Computed values

According to r2SCAN meta-GGA, oxygen incorporated interstitially at the asymmetric Σ75 (3 -4 0)/(2 -11 10) interface between CsCl-type NiAl grains misoriented by 52.2° (MLIP stability rank 2/141 (rank 1 most stable), solute coverage 0.81 atoms/nm²) (remark: not checked against measurements; counted from an added atom in the bulk, though it's lower there on a host's site; may depend on the cell's size) has a segregation energy from an interstitial site in bulk NiAl (negative if bound) of -1.94 eV.

At the optB88-vdW//rev-vdW-DF2 level, *SiBr2I2 → *SiBr2I + *I on Mo5Si3(110) (Si-terminated) (remark: not checked against measurements) shows a reaction energy (each species adsorbed separately) of -0.48 eV.